Calculated properties

When a Ga–O defect pair (Ga_{As}–O_{As}) in GaAs (gallium(III) arsenide) (in its lowest form at each charge) is calculated with DD-r²SCAN, the lowest principal elastic dipole moment at charge 0 (positive sign: defect expands the lattice) is -11.3 eV, the second-largest principal component of the elastic dipole tensor for charge state 0 (positive if the defect expands the lattice) is -7.8 eV and the maximum eigenvalue of the elastic dipole tensor Pij for q = 0 (positive = expansive) is 5.5 eV. When Co substitution at W paired with a neighbouring H adatom, free-standing 2D 2H-WSe2 is calculated with r²SCAN+rVV10, the stable charge state at midgap Fermi level is 0.00 e. When an Al–N defect pair (Al_{Ge}–N_{O}) in rutile germania (charge +1, spin 1/2, about C1 symmetry) is calculated with r²SCAN on HSE06 geometries (remark: this charge is never the stable one), the total spin population on the Al atoms is 0.00 electrons, the total spin population on the Ge atoms is 0.01 electrons, the total spin population on the N atoms is 0.77 electrons and the total spin population on the O atoms is 0.23 electrons. We ran r2SCAN meta-GGA on Si at the Σ19 (116)[1-10] symmetric tilt grain boundary in bcc W (substituting on the most compressed W site, one solute atom per 0.62 nm²) (remark: this method missed its lab check) and found that its dopant or impurity segregation energy, bulk W substitutional site as zero (negative if trapped) is -2.26 eV.